Computed values

We ran DFT (r2SCAN) on IrCoCu2Al6 (space group P3m1) and found that its ΔHf is -0.51 eV/atom.
We ran DFT (PBEsol) on Ho2SbO2(101) surface (space group I4/mmm, #139) (film thickness 3.6 Å) and found that its E_surf is 0.80 J/m^2.
We ran DFT (PBEsol) on Ta4Nb4Pb (space group Imm2, #44) and found that its volume is 18.3 Å^3/atom.
When Na substituting for Ga (site 1 of 2) in γ-GaSe (space group R3m) (1 in 14) is calculated with DFT (LDA) (remark: doubtful: it includes the strain energy of another functional's geometry), the substitutional energy is 0.57 eV.
When TaNb6Mo2(001) surface (space group C2/m, #12) (film thickness 9.2 Å) is calculated with hybrid DFT (HSE06) (remark: doubtful: it includes the strain energy of another functional's geometry), the E_surf is 2.53 J/m^2.
When the (11-20) surface of BaLaPd2Sb2 (space group P-3m1) (4.6 Å film) is calculated with WC, the DOS within ~0.2 eV of EF is 1.282 states/eV per atom.
We ran r2SCAN+SOC on Ti-site Zr (site 2 of 2) in Ti2MoAl5 (space group P4/mmm, #123) (substitution level 1/8) and found that its substitutional energy is 0.17 eV.
We ran DFT (LDA) on Cl substituting for Se in Al4C2SSe (space group I-4) (1 in 8) (remark: doubtful: it includes the strain energy of another functional's geometry) and found that its substitutional energy is 0.32 eV.